CsLi3Ca4Br12 (space group Im-3) by r²SCAN+rVV10 shifted to the HSE06 gap -> refractive index at long wavelengths 1.77, electronic permittivity 3.14, refractive index at 589 nm 1.80, Abbe number 34, onset of direct absorption at 1 per μm 5.91 eV, calculated onset above band gap 0.12 eV
CsCdCmTe₃ (space group #63) by r²SCAN+rVV10 shifted to the HSE06 gap -> refractive index at long wavelengths 2.56, electronic permittivity 6.56, refractive index at 589 nm 2.86, birefringence at long wavelengths 0.165, birefringence at 589 nm 0.268, onset of direct absorption at 1 per μm 2.46 eV
RbCd(CO₃)F (space group #188) by r²SCAN shifted to the HSE06 gap -> refractive index at long wavelengths 1.59, electronic permittivity 2.54, refractive index at 589 nm 1.61, birefringence at long wavelengths 0.109, birefringence at 589 nm 0.116, Abbe number 58
Ba₂Ca₂BiSbSe (space group #107) by r²SCAN shifted to the HSE06 gap with spin–orbit coupling -> refractive index at long wavelengths 3.11, electronic permittivity 9.64, refractive index at 589 nm 3.50, birefringence at long wavelengths 0.232, birefringence at 589 nm 0.430, onset of direct absorption at 1 per μm 0.69 eV
sodium silver manganese bromide NaAgMnBr₄ (space group #74) by r²SCAN+U+rVV10 shifted to the HSE06 gap -> refractive index at long wavelengths 1.87, electronic permittivity 3.50, refractive index at 589 nm 1.92, birefringence at long wavelengths 0.016, birefringence at 589 nm 0.021, Abbe number 26
thallium strontium selenide Tl₂SrSe₂ (space group #166) by r²SCAN+rVV10 shifted to the HSE06 gap -> refractive index at long wavelengths 2.77, electronic permittivity 7.70, refractive index at 589 nm 3.14, birefringence at long wavelengths 0.063, birefringence at 589 nm 0.163, onset of direct absorption at 1 per μm 2.28 eV
triclinic rubidium dichromate by r²SCAN shifted to the HSE06 gap -> refractive index at long wavelengths 1.86, electronic permittivity 3.47, refractive index at 589 nm 1.92, birefringence at long wavelengths 0.074, birefringence at 589 nm 0.081, Abbe number 19; vs expt.: Rb2Cr2O7 (phase not stated): refractive index = 1.74 (at 589 nm, middle principal value)
potassium yttrium plutonium sulfide K₃YPu₂S₆ (space group #12) by r²SCAN+rVV10 shifted to the HSE06 gap -> refractive index at long wavelengths 2.13, electronic permittivity 4.53, refractive index at 589 nm 2.23, birefringence at long wavelengths 0.184, birefringence at 589 nm 0.252, onset of direct absorption at 1 per μm 2.69 eV
PbTi(PO4)2 (space group C2/c) by r²SCAN shifted to the HSE06 gap -> refractive index at long wavelengths 1.89, electronic permittivity 3.59, refractive index at 589 nm 1.94, birefringence at long wavelengths 0.067, birefringence at 589 nm 0.077, Abbe number 25
calcium manganese selenide CaMnSe₂ (space group #164) by r²SCAN shifted to the HSE06 gap -> refractive index at long wavelengths 2.49, electronic permittivity 6.18, refractive index at 589 nm 2.65, birefringence at long wavelengths 0.021, birefringence at 589 nm 0.020, Abbe number 11
CsCaNpCl6 (space group P-31c) by r²SCAN+rVV10 shifted to the HSE06 gap -> refractive index at long wavelengths 1.59, electronic permittivity 2.54, refractive index at 589 nm 1.61, birefringence at long wavelengths 0.023, birefringence at 589 nm 0.026, Abbe number 45
Cs2Sr(N3)4 (space group Cmcm) by r²SCAN shifted to the HSE06 gap -> refractive index at long wavelengths 1.79, electronic permittivity 3.20, refractive index at 589 nm 1.83, birefringence at long wavelengths 0.396, birefringence at 589 nm 0.434, Abbe number 27